Computed values

formula  space group  method  result
Pd2CuAl3  #123  r²SCAN  mean Bader basin volume (Pd) 21.9 Å³; mean Bader basin volume (Cu) 17.5 Å³; mean Bader basin volume (Al) 7.1 Å³
HfMoP  P-62m  r²SCAN  mean Bader basin volume (Hf) 12.9 Å³; mean Bader basin volume (Mo) 16.5 Å³; mean Bader basin volume (P) 17.4 Å³
C16H10N4  #14  r2SCAN+rVV10  mean Bader basin volume (C) 9.7 Å³; mean Bader basin volume (H) 6.0 Å³; mean Bader basin volume (N) 15.7 Å³
CsCu2ICl2  #11  r2SCAN+rVV10  mean Bader basin volume (Cs) 36.6 Å³; mean Bader basin volume (Cu) 13.5 Å³; mean Bader basin volume (I) 41.5 Å³; mean Bader basin volume (Cl) 29.9 Å³
Rb3U2PuTe6  #12  r2SCAN+rVV10  mean Bader basin volume (Rb) 29.9 Å³; mean Bader basin volume (U) 24.6 Å³; mean Bader basin volume (Pu) 24.1 Å³; mean Bader basin volume (Te) 50.3 Å³
RbLiZnBr4  #11  r2SCAN+rVV10  mean Bader basin volume (Rb) 29.2 Å³; mean Bader basin volume (Li) 4.0 Å³; mean Bader basin volume (Zn) 13.4 Å³; mean Bader basin volume (Br) 40.3 Å³
RbLi2NbS4  I-42m  r2SCAN+rVV10  mean Bader basin volume (Rb) 25.6 Å³; mean Bader basin volume (Li) 4.3 Å³; mean Bader basin volume (Nb) 14.1 Å³; mean Bader basin volume (S) 36.5 Å³
Ti2NbBi  #123  r²SCAN  mean Bader basin volume (Ti) 13.2 Å³; mean Bader basin volume (Nb) 21.7 Å³; mean Bader basin volume (Bi) 27.7 Å³
CdHfTeO6  #163  r²SCAN  mean Bader basin volume (Cd) 15.0 Å³; mean Bader basin volume (Hf) 10.2 Å³; mean Bader basin volume (Te) 8.5 Å³; mean Bader basin volume (O) 14.0 Å³
C16H16N2O2S  #2  r2SCAN+rVV10  mean Bader basin volume (C) 9.9 Å³; mean Bader basin volume (H) 6.0 Å³; mean Bader basin volume (O) 15.5 Å³; mean Bader basin volume (N) 12.9 Å³; mean Bader basin volume (S) 31.9 Å³
Sc3Zn3Ga  #44  r²SCAN  mean Bader basin volume (Sc) 13.0 Å³; mean Bader basin volume (Zn) 22.5 Å³; mean Bader basin volume (Ga) 22.0 Å³
Ni8RhIr2  C2/m  r²SCAN  mean Bader basin volume (Ni) 10.3 Å³; mean Bader basin volume (Rh) 14.6 Å³; mean Bader basin volume (Ir) 15.6 Å³
C13H13NO6  #2  r2SCAN+rVV10  mean Bader basin volume (C) 9.0 Å³; mean Bader basin volume (H) 5.9 Å³; mean Bader basin volume (O) 16.1 Å³; mean Bader basin volume (N) 7.1 Å³
La3Rh4Si4  #71  r²SCAN  mean Bader basin volume (La) 20.8 Å³; mean Bader basin volume (Rh) 21.3 Å³; mean Bader basin volume (Si) 16.9 Å³
CuNbS2  P63/mmc  r²SCAN  mean Bader basin volume (Cu) 18.0 Å³; mean Bader basin volume (Nb) 13.3 Å³; mean Bader basin volume (S) 20.3 Å³
K5V3Cl12  #189  r2SCAN+U+rVV10  mean Bader basin volume (K) 19.8 Å³; mean Bader basin volume (V) 11.0 Å³; mean Bader basin volume (Cl) 30.2 Å³
RbAl(NH2)4  P4/n  r2SCAN+rVV10  mean Bader basin volume (Rb) 26.1 Å³; mean Bader basin volume (Al) 3.8 Å³; mean Bader basin volume (N) 18.5 Å³; mean Bader basin volume (H) 3.7 Å³
ScMg2Zn9  R-3m  r²SCAN  mean Bader basin volume (Sc) 13.0 Å³; mean Bader basin volume (Mg) 6.6 Å³; mean Bader basin volume (Zn) 18.1 Å³
PbPa2MoO8  #65  r²SCAN  mean Bader basin volume (Pb) 20.3 Å³; mean Bader basin volume (Pa) 16.5 Å³; mean Bader basin volume (Mo) 11.1 Å³; mean Bader basin volume (O) 14.4 Å³
La4SiTe2S  #10  r2SCAN+rVV10  mean Bader basin volume (La) 24.0 Å³; mean Bader basin volume (Si) 35.9 Å³; mean Bader basin volume (Te) 41.9 Å³; mean Bader basin volume (S) 30.4 Å³
Cu2Al3  R-3m  r²SCAN  mean Bader basin volume (Cu) 17.9 Å³; mean Bader basin volume (Al) 11.2 Å³
NaSrFeF6  #19  r2SCAN+U  mean Bader basin volume (Na) 8.2 Å³; mean Bader basin volume (Sr) 17.2 Å³; mean Bader basin volume (Fe) 7.2 Å³; mean Bader basin volume (F) 16.0 Å³
YPdAu  #107  r²SCAN  mean Bader basin volume (Y) 14.2 Å³; mean Bader basin volume (Pd) 21.6 Å³; mean Bader basin volume (Au) 24.2 Å³
Sc6Mg2O  #225  r²SCAN  mean Bader basin volume (Sc) 19.6 Å³; mean Bader basin volume (Mg) 15.2 Å³; mean Bader basin volume (O) 12.8 Å³
Hf2TiPd4As4  #6  r²SCAN  mean Bader basin volume (Hf) 13.6 Å³; mean Bader basin volume (Ti) 10.9 Å³; mean Bader basin volume (Pd) 18.0 Å³; mean Bader basin volume (As) 20.8 Å³
C18H17FN2O  #2  r2SCAN+rVV10  mean Bader basin volume (C) 10.1 Å³; mean Bader basin volume (H) 6.6 Å³; mean Bader basin volume (O) 14.3 Å³; mean Bader basin volume (N) 12.8 Å³; mean Bader basin volume (F) 15.5 Å³
C18H34N4O10U  #2  r2SCAN+rVV10  mean Bader basin volume (N) 8.2 Å³; mean Bader basin volume (H) 6.5 Å³; mean Bader basin volume (U) 14.6 Å³; mean Bader basin volume (C) 8.2 Å³; mean Bader basin volume (O) 16.1 Å³
IrPdPt  C2/m  r²SCAN  mean Bader basin volume (Ir) 15.1 Å³; mean Bader basin volume (Pd) 13.6 Å³; mean Bader basin volume (Pt) 15.5 Å³
Rb3AuBi2  #15  r2SCAN+rVV10  mean Bader basin volume (Rb) 30.5 Å³; mean Bader basin volume (Au) 38.2 Å³; mean Bader basin volume (Bi) 52.6 Å³
RbAg3S2  #12  r²SCAN  mean Bader basin volume (Rb) 27.9 Å³; mean Bader basin volume (Ag) 19.3 Å³; mean Bader basin volume (S) 26.7 Å³
Pt2Ge  #62  r²SCAN  mean Bader basin volume (Pt) 17.7 Å³; mean Bader basin volume (Ge) 11.5 Å³
Hf2AuAl3  #166  r²SCAN  mean Bader basin volume (Hf) 16.8 Å³; mean Bader basin volume (Au) 28.9 Å³; mean Bader basin volume (Al) 13.7 Å³